BaCa3O4 [I4/mmm] was studied in hybrid DFT (HSE06), where its volume equals 15.9 Å³/atom. CePtCu4 [F-43m] was studied in DFT (r2SCAN), where its density equals 11.18 g/cm³, its energy above competing phases equals 56 meV/atom, its cohesive energy equals 4.55 eV/atom and its states at Fermi level equals 0.85 per eV per atom. LaPI [#12] was studied in r2SCAN+rVV10, where its formation energy equals -1.55 eV/atom. Within DFT (r2SCAN), Pb2MgF6 [#139] is found to have a density of 7.60 g/cm³, an energy above competing phases of 6 meV/atom and a cohesive energy of 4.37 eV/atom. K4Nb4V2O17 [P3m1] was studied in DFT (r2SCAN), where its volume equals 14.6 Å³/atom. NaMgSb [#129] was studied in r2SCAN+rVV10, where its formation energy equals -0.64 eV/atom. Within r2SCAN+U, manganese tetrafluoride (MnF4) [#64] is found to have a largest atomic moment of 2.35 μB, a magnetisation of 0.00 T and a lead of parallel spins over the best other order of -10 meV per magnetic atom. Within DFT (r2SCAN), Lu4Ag4O9 [#8] is found to have a formation energy of -2.29 eV/atom. NaMnCd3P3 [#6] was studied in r2SCAN+rVV10, where its largest atomic moment equals 3.99 μB, its magnetisation equals 0.00 T and its lead of parallel spins over the best other order equals -250 meV per magnetic atom. Na2PtGa [P63/mmc] was studied in r2SCAN+rVV10, where its formation energy equals -0.38 eV/atom. VMn2 [#139] was studied in DFT-PBE, where its magnetic moment equals 0.00 μB/atom. KNa2Sb [#225] was studied in PBEsol's harmonic phonons, where its zero-point shift of the gap at a fixed lattice equals -38 meV and its shift of the gap at 300 K at a fixed lattice equals -74 meV. LiMgPtSb [F-43m] was studied in DFT (r2SCAN), where its density equals 8.50 g/cm³, its energy above competing phases equals 132 meV/atom, its cohesive energy equals 3.54 eV/atom and its states at Fermi level equals 0.08 per eV per atom. Within DFT (r2SCAN), Rb2Au6Pb [#164] is found to have a magnetic moment of 0.00 μB/atom. Within r2SCAN+U, CuCrF6 [#149] is found to have a magnetic moment of 0.12 μB/atom. Within DFT (r2SCAN), nickel diphosphide (NiP2) [#14] is found to have a formation energy of -0.32 eV/atom. In experiments on NiP2 (C2/c), the formation enthalpy is -40 kcal/mol (298 K). magnesium manganese silicate (MgMnSiO4) [#62] was studied in r2SCAN+U, where its magnetic moment equals 0.00 μB/atom. NiB2O4 [C2/c] was studied in r2SCAN+rVV10, where its shear modulus equals 129 GPa and its Young's modulus equals 325 GPa. Li3Ag2F6 [#1] was studied in DFT (r2SCAN), where its magnetic moment equals 0.00 μB/atom. NaAgF3 [#9] was studied in hybrid DFT (HSE06), where its magnetic moment equals 0.00 μB/atom. Within DFT (r2SCAN), Cs3RbCr2O8 [P-3m1] is found to have a density of 4.03 g/cm³ and a cohesive energy of 4.47 eV/atom. Ti2VC3 [P-3m1] was studied in DFT (r2SCAN), where its shear modulus equals 211 GPa and its Young's modulus equals 507 GPa. Within an optimally tuned hybrid with PBEsol's permittivity, NaTbO2 [C2] (permittivity: PBEsol) (remark: 4f levels left out) is found to have a calculated band gap of 6.50 eV. Li5CuO4 [#12] was studied in DFT (r2SCAN), where its formation energy equals -1.67 eV/atom.